DFT results

Formula & Space group & System & Method & Remark & Result \\
\hline
Al3Hf & I4/mmm & free-standing 1.88 nm thick (112) film, D022 structure, 8 atomic layers, 300 K, current along [11-1], by projection on atomic spheres & r2SCAN & - & G_layer/G_total (ballistic, layer 1 from the top, Al/Hf) 19.3 %; G_layer/G_total (ballistic, layer 2 from the top, Al/Hf) 10.2 %; G_layer/G_total (ballistic, layer 3 from the top, Al/Hf) 9.7 %; G_layer/G_total (ballistic, layer 4 from the top, Al/Hf) 10.8 % \\
CuAl₂ & I4/mcm, #140 & unsupported (100) film with a thickness of 1.1 nm, made, 11 atomic layers, both faces Al-terminated and cut 1.09 Å above the next Al layer, with 3.5 Cl atoms/nm² adsorbed in an ordered layer on the top face, 300 K, current along [001], by projection on atomic spheres & r2SCAN & partly reconstructed from the ideal cut & G_ads/G_total (ballistic, adsorbed Cl) 1.4 %; fraction of the ballistic conductance carried by layer 1 from the top (Al) 6.4 %; fraction of the ballistic conductance carried by layer 2 from the top (Al) 6.5 %; fraction of the ballistic conductance carried by layer 3 from the top (Cu) 15.3 %; fraction of the ballistic conductance carried by layer 4 from the top (Al) 5.1 %; fraction of the ballistic conductance carried by layer 5 from the top (Al) 6.0 % \\